Computed values

r2SCAN shifted to the HSE06 gap predicts that RbH2Cl3 [C2/c, No. 15] has an onset of direct absorption at 1 per μm of 6.90 eV, a calculated onset above band gap of 0.11 eV, an onset of direct absorption at 10 per μm of 7.59 eV, a direct absorption at 589 nm of 0.00 per μm and an efficiency of an ideal solar cell 0.5 μm thick by direct absorption of 0.0 %.

r2SCAN+U+rVV10 shifted to the HSE06 gap gives Pb2MnSnCl8 [P2/m] an onset of direct absorption at 1 per μm of 4.00 eV, a calculated onset above band gap of 0.32 eV, an onset of direct absorption at 10 per μm of 4.11 eV, a direct absorption at 589 nm of 0.00 per μm and an efficiency of an ideal solar cell 0.5 μm thick by direct absorption of 0.0 %.